Calculated properties

Compound, Symmetry, System, Functional, Remark, Result
NbIrCu₄, "F4̄3m, no. 216", -, DFT-HSE06, doubtful: it includes the strain energy of another functional's geometry, formation energy -0.12 eV atom⁻¹
K2CdSiTe4, I-42m, -, DFT-r2SCAN, -, lowest zone-center optical phonon frequency (negative if imaginary) 45.34 cm⁻¹
Ga2LuAlS6, R3, -, DFT-r2SCAN, -, formation energy -1.18 eV atom⁻¹
GaAl₄P₅, "I4̄, no. 82", -0.8% biaxial strain in the (001) plane, DD-RSH-CAM, -, theoretical minimum direct band gap 2.759 eV
Ge₃SiO₈, "Cmmm, no. 65", -, DFT-r2SCAN, -, volume 8.9 Å³ per atom
AlNbO4, Pnc2, +0.8% uniaxial strain along [100], DFT (LDA), -, theoretical minimum direct band gap 3.174 eV
EuAs₂O₄I, "P4/mmm, no. 123", -, PBEsol+U+SOC, -, net magnetization 0.75 Bohr magnetons per atom
Sr₂Mg₂PdPtSi₄, "C222, no. 21", -, TM, -, theoretical electronic band gap 0.00 eV
Sr2CuCoSi2, P-4m2, -, r2SCAN+rVV10, -, electronic DOS in a window of about ±0.2 eV centered on the Fermi energy 0.476 states/eV per atom; spin polarization near EF 1.94 %; maximum atom-resolved spin moment 1.262 μB
RbCsHg₂As₂, "P3̄m1, no. 164", -, DFT-r2SCAN, -, lowest zone-center optical phonon frequency (negative if imaginary) 30.98 cm⁻¹
Ra₂YBiO₆, "C2/m, no. 12", -, v2-sregTM, -, me* 0.40 m0
SrInGa, "P3m1, no. 156", -, BEEF-vdW, -, theoretical electronic band gap 0.00 eV